Computed values

Measurements on AgGaSe2 (I-42d) find a density of 5.84 g/cm³ (chalcopyrite, X-ray) and a cohesive energy of 3.651 eV per atom (mass spectrometry). Calculations on chalcopyrite silver gallium selenide with r2SCAN+rVV10 yield a crystallographic density Dx of 5.69 g/cm³, an energy relative to competing phases of -29 meV per atom and an E_coh of 3.42 eV per atom. Calculations on Hg2 Mn4 P6 Sr3 (C2/m) with r2SCAN+rVV10 yield a conduction-band density of states effective mass of 0.58 m₀, a smallest principal value of the conduction-band effective mass tensor of 0.23 m₀, a maximum directional electron effective mass of 0.70 m₀, a vertical energy gap from the conduction band edge to the next band up of 0.39 eV, a hole DOS mass of 1.73 m₀ and an effective hole mass mh* along the direction of smallest mass of 0.36 m₀. Calculations on Ac2 O6 Te1 Th2 (I4/mmm) with r2SCAN, averaged at 300 K yield an avg. mh* of 0.68 m₀. Calculations on Ca2BN2Cl (R-3m) with r2SCAN yield an E_f of -1.75 eV per atom.